rhombohedral Mg6As3P (No. 166) / PW91 / V/N 23 Å³/atom
rhombohedral Al4GaIn3O12 (No. 146) / MACE-MPA-0 (machine-learned potential) / V/N 10 Å³/atom
tetragonal PdCoGeSi (No. 99) / DFT-PBE / V/N 14 Å³/atom
tetragonal PbSiGe2 (No. 122) / LAK / V/N 27 Å³/atom
NaBi (P4/mmm) / PET-OMat-S (machine-learned potential) / V/N 29 Å³/atom
HfTiZr2O8 (C222) / SevenNet-0 (machine-learned potential) / V/N 14 Å³/atom
rhombohedral BiSbTe3 (No. 160) / DFT (LDA) / V/N 31 Å³/atom
orthorhombic CrGe2Se2S (No. 71) / DFT-PBEsol / V/N 19 Å³/atom